Computed values

fluorinated monoclinic HfO2(-111) surface (18.3 F/nm²), surface Hf atom (bonded to 4 F and O, and to N of the adsorbate; 0.1 Å above the adsorbate-free surface's top heavy atom) beside intact adsorbed Hf(NEtMe)4, adsorbed at an areal density of 0.76/nm²
functional: r2SCAN on r2SCAN+rVV10 geometries
remark: the surface is metastable, as it has a lower form; a bond of the surface opens
initial-state Bader charge of Hf (no core hole): 2.67 e